Zr3AuS (Cmcm); DFT (r2SCAN); electric field gradient (EFG) V<sub>zz</sub> at gold nuclei: -23.6 ×10²¹ V/m²; asymmetry parameter η of the Au EFG tensor: 0.76; abs(C<sub>Q</sub>) for Au: 312 MHz; highest nuclear quadrupole resonance frequency of gold: 170 MHz
Ba<sub>2</sub>GaSr (Cmcm); r²SCAN+rVV10; electric field gradient (EFG) V<sub>zz</sub> at barium nuclei: -3.31 ×10²¹ V/m²; asymmetry parameter η of the Ba EFG tensor: 0.09; abs(C<sub>Q</sub>) for Ba: 18.9 MHz; highest nuclear quadrupole resonance frequency of barium: 9.46 MHz; electric field gradient (EFG) V<sub>zz</sub> at strontium nuclei: 6.75 ×10²¹ V/m²; asymmetry parameter η of the Sr EFG tensor: 0.01
IrRuTe<sub>4</sub> (P2/m); DFT (r2SCAN); electric field gradient (EFG) V<sub>zz</sub> at iridium nuclei: -9.94 ×10²¹ V/m²; asymmetry parameter η of the Ir EFG tensor: 0.62
Au<sub>2</sub>N<sub>2</sub>Sr<sub>5</sub> (C2/m); r²SCAN+rVV10; electric field gradient (EFG) V<sub>zz</sub> at gold nuclei: -11.0 ×10²¹ V/m²; asymmetry parameter η of the Au EFG tensor: 0.05; abs(C<sub>Q</sub>) for Au: 145 MHz; highest nuclear quadrupole resonance frequency of gold: 72.7 MHz
BPd<sub>2</sub>Pt (Pmmn); DFT (r2SCAN); electric field gradient (EFG) V<sub>zz</sub> at platinum nuclei: -4.74 ×10²¹ V/m²; asymmetry parameter η of the Pt EFG tensor: 0.31
PtRh<sub>6</sub>W (C2/m); DFT (r2SCAN); electric field gradient (EFG) V<sub>zz</sub> at tungsten nuclei: 2.40 ×10²¹ V/m²; electric field gradient (EFG) V<sub>zz</sub> at platinum nuclei: -1.52 ×10²¹ V/m²; asymmetry parameter η of the Pt EFG tensor: 0.88
BaIn<sub>2</sub>Pt<sub>2</sub> (P4/nmm); DFT (r2SCAN); electric field gradient (EFG) V<sub>zz</sub> at barium nuclei: -0.10 ×10²¹ V/m²; abs(C<sub>Q</sub>) for Ba: 0.560 MHz; highest nuclear quadrupole resonance frequency of barium: 0.280 MHz
AgAuPt (P3m1); DFT (r2SCAN); electric field gradient (EFG) V<sub>zz</sub> at platinum nuclei: -2.60 ×10²¹ V/m²; asymmetry parameter η of the Pt EFG tensor: 0.00; electric field gradient (EFG) V<sub>zz</sub> at gold nuclei: 1.26 ×10²¹ V/m²; asymmetry parameter η of the Au EFG tensor: 0.00
AsAuLaO (P4/nmm); DFT (r2SCAN); electric field gradient (EFG) V<sub>zz</sub> at gold nuclei: 2.25 ×10²¹ V/m²; asymmetry parameter η of the Au EFG tensor: 0.00
AuPd<sub>2</sub>Ti<sub>2</sub> (Cmcm); DFT (r2SCAN); electric field gradient (EFG) V<sub>zz</sub> at gold nuclei: -14.3 ×10²¹ V/m²; asymmetry parameter η of the Au EFG tensor: 0.10; abs(C<sub>Q</sub>) for Au: 189 MHz; highest nuclear quadrupole resonance frequency of gold: 94.9 MHz
Pt<sub>9</sub>TaZn<sub>2</sub> (P4/mmm); DFT (r2SCAN); electric field gradient (EFG) V<sub>zz</sub> at tantalum nuclei: -2.68 ×10²¹ V/m²; abs(C<sub>Q</sub>) for Ta: 205 MHz; highest nuclear quadrupole resonance frequency of tantalum: 44.0 MHz
Ga<sub>4</sub>La<sub>2</sub>Pd<sub>3</sub>Pt (P-4m2); DFT (r2SCAN); electric field gradient (EFG) V<sub>zz</sub> at platinum nuclei: 8.00 ×10²¹ V/m²; asymmetry parameter η of the Pt EFG tensor: 0.00
BIrPt (P2<sub>1</sub>/m); DFT (r2SCAN); electric field gradient (EFG) V<sub>zz</sub> at boron nuclei: -0.39 ×10²¹ V/m²; abs(C<sub>Q</sub>) for B: 0.381 MHz; highest nuclear quadrupole resonance frequency of boron: 0.191 MHz
La2Rh3PtIn2 (P3m1); DFT (r2SCAN); electric field gradient (EFG) V<sub>zz</sub> at platinum nuclei: 6.34 ×10²¹ V/m²; asymmetry parameter η of the Pt EFG tensor: 0.00
Nb<sub>4</sub>PtTa<sub>5</sub> (P4/mmm); DFT (r2SCAN); electric field gradient (EFG) V<sub>zz</sub> at platinum nuclei: -25.3 ×10²¹ V/m²; asymmetry parameter η of the Pt EFG tensor: 0.00
CdF<sub>6</sub>HgNa<sub>2</sub> (P2<sub>1</sub>/c); DFT (r2SCAN); electric field gradient (EFG) V<sub>zz</sub> at mercury nuclei: 15.9 ×10²¹ V/m²; asymmetry parameter η of the Hg EFG tensor: 0.85
Al<sub>2</sub>Br<sub>8</sub>CaHg (R-3); r²SCAN+rVV10; electric field gradient (EFG) V<sub>zz</sub> at mercury nuclei: 1.90 ×10²¹ V/m²; asymmetry parameter η of the Hg EFG tensor: 0.00
AuSiSr<sub>2</sub> (Amm2); DFT (r2SCAN); electric field gradient (EFG) V<sub>zz</sub> at gold nuclei: -42.4 ×10²¹ V/m²; asymmetry parameter η of the Au EFG tensor: 0.06; abs(C<sub>Q</sub>) for Au: 561 MHz; highest nuclear quadrupole resonance frequency of gold: 281 MHz
Al<sub>4</sub>FeIrY<sub>2</sub> (Amm2); DFT (r2SCAN); electric field gradient (EFG) V<sub>zz</sub> at iridium nuclei: 5.49 ×10²¹ V/m²; asymmetry parameter η of the Ir EFG tensor: 0.49; abs(C<sub>Q</sub>) for Ir: 108 MHz; highest nuclear quadrupole resonance frequency of iridium: 56.3 MHz
Al<sub>2</sub>AuBaSn (I4mm); DFT (r2SCAN); electric field gradient (EFG) V<sub>zz</sub> at gold nuclei: 6.06 ×10²¹ V/m²; asymmetry parameter η of the Au EFG tensor: 0.00
CdHg<sub>2</sub>Rb<sub>2</sub>Se<sub>4</sub> (C2/m); r²SCAN+rVV10; electric field gradient (EFG) V<sub>zz</sub> at mercury nuclei: 22.6 ×10²¹ V/m²; asymmetry parameter η of the Hg EFG tensor: 0.54
Pt6AgAuB2 (No. 191); DFT (r2SCAN); electric field gradient (EFG) V<sub>zz</sub> at platinum nuclei: -7.29 ×10²¹ V/m²; asymmetry parameter η of the Pt EFG tensor: 0.47; electric field gradient (EFG) V<sub>zz</sub> at gold nuclei: 5.72 ×10²¹ V/m²; asymmetry parameter η of the Au EFG tensor: 0.00
PdPt<sub>4</sub>Y (F-43m); DFT (r2SCAN); electric field gradient (EFG) V<sub>zz</sub> at platinum nuclei: -15.8 ×10²¹ V/m²; asymmetry parameter η of the Pt EFG tensor: 0.00
Y7Au2Te2 (Imm2); DFT (r2SCAN); electric field gradient (EFG) V<sub>zz</sub> at gold nuclei: 17.3 ×10²¹ V/m²; asymmetry parameter η of the Au EFG tensor: 0.43; abs(C<sub>Q</sub>) for Au: 228 MHz; highest nuclear quadrupole resonance frequency of gold: 117 MHz
Sc5Pt2 (Ibam); DFT (r2SCAN); electric field gradient (EFG) V<sub>zz</sub> at platinum nuclei: 20.3 ×10²¹ V/m²; asymmetry parameter η of the Pt EFG tensor: 0.42
AuInTe<sub>2</sub> (Pbcn); r²SCAN+rVV10; electric field gradient (EFG) V<sub>zz</sub> at gold nuclei: -48.5 ×10²¹ V/m²; asymmetry parameter η of the Au EFG tensor: 0.13; abs(C<sub>Q</sub>) for Au: 642 MHz; highest nuclear quadrupole resonance frequency of gold: 322 MHz
Au<sub>2</sub>Sn<sub>3</sub>Sr<sub>3</sub> (Cmcm); DFT (r2SCAN); electric field gradient (EFG) V<sub>zz</sub> at gold nuclei: 18.8 ×10²¹ V/m²; asymmetry parameter η of the Au EFG tensor: 0.26; abs(C<sub>Q</sub>) for Au: 249 MHz; highest nuclear quadrupole resonance frequency of gold: 126 MHz
PtRhSb<sub>2</sub> (P-3m1); DFT (r2SCAN); electric field gradient (EFG) V<sub>zz</sub> at rhodium nuclei: -1.65 ×10²¹ V/m²; electric field gradient (EFG) V<sub>zz</sub> at platinum nuclei: -11.3 ×10²¹ V/m²; asymmetry parameter η of the Pt EFG tensor: 0.00
Ti2Pd3Au2 (C2/m); DFT (r2SCAN); electric field gradient (EFG) V<sub>zz</sub> at gold nuclei: -6.45 ×10²¹ V/m²; asymmetry parameter η of the Au EFG tensor: 0.78
CaCuIrLa (Amm2); DFT (r2SCAN); electric field gradient (EFG) V<sub>zz</sub> at lanthanum nuclei: -1.00 ×10²¹ V/m²
La<sub>3</sub>Pt<sub>2</sub>Sn<sub>4</sub> (C2/m); DFT (r2SCAN); electric field gradient (EFG) V<sub>zz</sub> at platinum nuclei: 13.2 ×10²¹ V/m²; asymmetry parameter η of the Pt EFG tensor: 0.70
IrLa<sub>8</sub>Rh<sub>2</sub>Ru (P2/m); DFT (r2SCAN); electric field gradient (EFG) V<sub>zz</sub> at iridium nuclei: 12.0 ×10²¹ V/m²; asymmetry parameter η of the Ir EFG tensor: 0.06; abs(C<sub>Q</sub>) for Ir: 237 MHz; highest nuclear quadrupole resonance frequency of iridium: 119 MHz